{"compound": "interstitial oxygen near the interface of amorphous Al2O3 on (-201) β-Ga2O3", "system": "0.7 Å into the β-Ga2O3 from interface 1, bonded to 1 Al + 1 Ga + 1 O at charge +1, bonded to 3 Al at charge -2", "method": "r2SCAN meta-GGA", "remark": "one site in one model; shallow levels aren't counted; the defect moves or rebonds away from this site; its depth differs with its charge", "stable charge state at E_F = VBM of β-Ga2O3 [e]": 1, "ground-state charge q at the n-type limit (E_F = CBM) of β-Ga2O3 [e]": -2}
{"compound": "an O vacancy with added 2 F near the interface of amorphous SiO2 on β-Ga2O3(-201)", "system": "1.0 Å into the β-Ga2O3 from interface 1", "method": "HSE06 hybrid DFT", "remark": "one site in one model; shallow levels aren't counted", "stable charge state at E_F = VBM of β-Ga2O3 [e]": 1, "ground-state charge q at the n-type limit (E_F = CBM) of β-Ga2O3 [e]": 0.00}